First-principles data

MgZnSe2 (P-4m2), Ir on Zn's site, an ordered alloy | DD-RSH-CAM | zero-phonon transition energy for electron capture by the q = +1 defect 2.65 eV | E_rel (e⁻ capture at q = +1) 0.54 eV | average vibrational quantum for electron capture by a centre of charge +1 26 meV | lower-bound estimate of the Huang–Rhys parameter S for electron trapping in charge state +1 20.7 | classical barrier for electron capture by multiphonon emission at a center of charge +1 2.06 eV | luminescence band maximum for radiative capture of an electron by the defect with charge +1 2.11 eV
monoclinic ZrO2, Ga_{Zr}, charge 0, spin 1/2, about C1 symmetry, nucleus: O with 1 Ga at 2.03 Å and 2 Zr at 2.03 to 2.05 Å, 2.71 Å from the atom with the most spin | HSE06 (remark: a lower, rearranged state exists) | principal component of A(¹⁷O) with the smallest absolute value 1.31 MHz | ¹⁷O HFC principal value A_ii (second largest in magnitude) 1.40 MHz | ¹⁷O A-tensor eigenvalue of largest magnitude -9.79 MHz | A_iso^core(¹⁷O) 2.79 MHz